{"compound": "hexagonal Sc2Zn3Al (10-10) surface", "space_group": "P63/mmc, No. 194", "system": "film thickness 4.5 Å", "method": "DFT-r2SCAN", "specific surface energy [J/m^2]": 1.42}
{"compound": "orthorhombic Pb3CdS4 (100) surface", "space_group": "Imm2, No. 44", "system": "film thickness 4.1 Å", "method": "optB88-vdW", "specific surface energy [J/m^2]": 0.33}